DFT results

| Crystal | Symmetry | Case | Method | Remark | Result |
|---|---|---|---|---|---|
| InGa4P5 | Cm, No. 8 | neutral gallium vacancy (VGa) (site 3 of 4), 30-atom host supercell, chemical potentials taken from the elemental phases | PBEsol | doubtful | ΔE_f 4.20 eV |
| rutile TiO2 | P42/mnm | neutral H interstitial, 24-atom cell, O-rich | MACE-MPA-0 (machine-learned potential) | - | ΔE_f -0.24 eV |
| Cr6Cu2CN | Fm-3m | - | PBEsol | - | VRH shear modulus G 101.1 GPa; VRH-averaged elastic modulus E 268.6 GPa; highest zone-center phonon frequency of the computed cell 807.0 cm-1; Poisson's ratio ν_H in the Hill approximation 0.329; speed of sound (longitudinal, polycrystalline) 7.378 km s⁻¹; polycrystalline shear wave velocity 3.727 km s⁻¹ |
| In2AlGaO6 | R3, No. 146 | - | PBEsol | - | ΔH_f -2.05 eV/atom |
| AlH3 | Pnnm | (010) surface, 3.7 Å film | PBEsol+D3(BJ) | - | surface energy per unit area 0.64 J m-2 |
| SnSi5C6 | P3m1 | neutral Si vacancy (site 3 of 5), 36-atom cell, from the pure elements | PBE | - | ΔE_f 7.20 eV |
| CsRbI2 | R-3m, No. 166 | (11-20) facet, 5.4 Å thick film | HSE06@PBE | - | calculated bandgap energy 4.60 eV |
| Ba3In2O6 | I4/mmm, No. 139 | fluorine atom occupying an oxygen lattice site (FO) (next to 1 In), 8.33% F doping | PBEsol | - | unit-cell parameter a 4.250 Å; c-axis lattice parameter 20.97 Å; mean dopant–nearest-neighbour distance 2.333 Å; volume change per atom 0.804 % |